DFT results

Formula, Symmetry, Case, Theory, Remark, Result
zincblende GaAs, F-43m, "ruthenium in an interstitial position, charge +2, atom: As with 4 Ga at 2.49 to 2.50 Å and 1 Ru at 2.80 Å, 2.8 Å from the defect", HSE06 ΔSCF on r2SCAN geometries, such values missed their lab check; one k-point can split like atoms by about 0.3 eV, "E_B(As 3d) − E_B(As 3d, perfect crystal) 0.69 eV"
the gas-phase reaction Si(NCO)(OMe)3 → Si(OMe)3 + NCO, -, -, a collision-limit estimate on ωB97M(2)//PBE0-D3(BJ), not checked against measurements, "upper-bound log10 k(p→∞) at 200 °C, with k in s⁻¹ -41.3; upper-bound log10 k(p→∞) at 300 °C, with k in s⁻¹ -30.8; upper-bound log10 k(p→∞) at 400 °C, with k in s⁻¹ -23.5"